crystal	symmetry	functional	theoretical direct band gap [eV]	density ρ [g/cm3]	energy relative to the most stable decomposition products [meV atom⁻¹]
tetragonal AlAs2ClK2Zn	I-4m2, tetragonal	r2SCANh	1.77	3.35	35